Simulation summary

[DFT (r2SCAN)] Sc5Zr in Cm: number of interstitial electrons per formula unit = 0.36
[DFT (r2SCAN)] AlAu₂Ba₆ in No. 71: number of interstitial electrons per formula unit = 0.26